Computed values

monoclinic Ba4SiGeS4Se4 (Pm, #6) / DFT (r2SCAN) / formation energy per atom: -1.76 eV/atom
tetragonal SrCuAgTe2 (I-4m2, #119) / hybrid DFT (HSE06) / maximum zone-centre vibrational frequency of the computational cell: 144.9 cm-1 / E_mix (ref. SrAg2Te2 and SrCu2Te2, both I4/mmm): 29.11 meV per atom
In3GaN2Sb2 (C2/m) / DFT (r2SCAN) / average DOS within approximately ±0.2 eV of the Fermi level: 0.191 states/eV per atom
orthorhombic W2RuNi (Pmm2, #25), +1% uniaxial strain parallel to [001] / DFT (r2SCAN) / minimum optical phonon frequency ω_min at the Γ point (imaginary modes negative): 74.46 cm-1
Ge5Si (I-4m2), -0.8% biaxial strain in the (001) plane / DFT-PBEsol / atomic volume: 22.0 Å3/atom
BaSrPtCl (P21/m) / r²SCAN+SOC / average DOS within approximately ±0.2 eV of the Fermi level: 0.404 states/eV per atom
Sc2HfRu3Si3 (Amm2) / DFT-PBEsol / Debye temperature from elastic constants: 481.3 K
orthorhombic In4AlP3Sb2 (Imm2, #44), external pressure of 6 GPa / DFT (r2SCAN) / atomic volume: 25.9 Å3/atom
Sc3Ir2In3 (P-62m) / MS2 / average DOS within approximately ±0.2 eV of the Fermi level: 0.607 states/eV per atom
trigonal SnPtS2Se2 (P-3m1, #164), under biaxial strain of -2% in the (0001) plane / r²SCAN+rVV10 / strain-induced change in total energy: 9.468 meV per atom / avg. in-plane stress (+ = tension): -3.388 GPa
monoclinic ordered PbS0.6Se0.4 (C2/m, #12) / DFT (r2SCAN) (remark: doubtful) / me*: 0.16 m0
tetragonal LuAgO (P4/nmm, #129) / DFT-PBEsol / formation energy per atom: -2.02 eV/atom